First-principles data

compound, symmetry, system, functional, remark, surface energy σ [J m-2]
Ta3Lu2Ba6TlO18(11-6) slab, "C2/m, monoclinic", -, r²SCAN, -, 1.24
Ba4CeMn3P8O32(42-1) slab, "C2/m, monoclinic", -, r²SCAN, -, 0.66
Cu2BeSnSe4, I-4, (110) surface, r²SCAN, may be polar, 0.50
KYZnTe3, Cmcm, (010) surface, r2SCAN+rVV10, -, 0.28
Sr5GeTe3(130) slab, "Cmcm, orthorhombic", -, r2SCAN+rVV10, -, 0.51
Ga3NiYCa(001) slab, "I-4m2, tetragonal", non-spin-polarized, PBEsol, -, 0.51
La4LiTe5(110) slab, "I4, tetragonal", -, r2SCAN+rVV10, -, 0.70
Zr2NaS3(01-13) slab, "P-3m1, trigonal", -, r²SCAN, -, 0.53